Computed values

| Compound | Space group | expt. | Method | Formation enthalpy [eV per atom] |
|---|---|---|---|---|
| Al₂BeN₄Si | I4̄ | - | HSE06 hybrid DFT | -1.4 |
| CsAu4 | P63/mmc | - | r2SCAN+rVV10 | -0.1 |
| PtSr | P6₃/mmc | - | DFT (PBE) | -0.8 |
| Ge₂Pd₂Y | I4/mmm | - | r2SCAN meta-GGA | -0.8 |
| S₃SrTl₄ | I4/mcm | - | r2SCAN meta-GGA | -0.9 |
| B2 MnV | - | - | r2SCAN meta-GGA | -0.2 |
| CaO₄Rh₂ | Pnma | - | r2SCAN meta-GGA | -1.7 |
| HgCd | P4/mmm | HgCd (β): formation enthalpy = -8.7 kJ/mol (298 K, relative to liquid Hg) | r2SCAN+rVV10 | 0.0 |
| BaCN₂ | R3̄m | BaCN2 (phase not stated): formation enthalpy = -63.8 kcal/mol (298 K) | r2SCAN meta-GGA | -0.9 |
| NH4Cl3 | R3m | - | r2SCAN meta-GGA | -0.5 |
| Br₃Mn | P3̄1m | - | r2SCAN+rVV10 | -0.9 |
| Cs2PbSe2 | C2/c | - | DFT (PBE) | -0.9 |
| BIrPt | P3̄m1 | - | r2SCAN+D4 | -0.2 |
| Ni₂P | Fm3̄m | Ni2P (P-62m): formation enthalpy = -44 kcal/mol (298 K) | DFT (PBEsol) | -0.6 |
| BF₄H₄N | P4̄ | - | r2SCAN+rVV10 | -1.9 |
| NaO₈Re₂Tl | R3̄ | - | r2SCAN+rVV10 | -1.8 |